First-principles data

formula; symmetry; functional; magnetic moment per atom [Bohr magnetons per atom]; experiment
chalcopyrite copper indium ditelluride; -; HSE06 hybrid DFT; 0.0; -
Hg3Sn; Pm-3m; DFT (PBEsol); 0.0; -
AgCuS; Cmcm; r2SCAN+rVV10; 0.0; -
ZnAg2Cl4; I-42m, no. 121; r2SCAN+rVV10; 0.0; -
LiBaBiTe; Imm2; r2SCAN+rVV10; 0.0; -
Li2GeF6; Fm-3m; HSE06 hybrid DFT; 0.0; -
thallium iodate (TlIO3); R3m, no. 160; r2SCAN meta-GGA; 0.0; -
ZnO; P42/mnm; r2SCAN meta-GGA; 0.0; "ZnO (P63mc): saturation moment per atom = 0.0045 μB (298 K, defect-induced magnetism, 480 nm thick film, maximum versus thickness; bulk is diamagnetic, SQUID magnetometry)"
KCsO; P4/nmm, no. 129; r2SCAN+rVV10; 0.0; -
BiPb2AuBa; I4mm, no. 107; r2SCAN meta-GGA; 0.0; -
NaHCl2; C2/m, no. 12; r2SCAN+rVV10; 0.0; -
Li3CoN2; P-4m2; r2SCAN meta-GGA; 0.0; -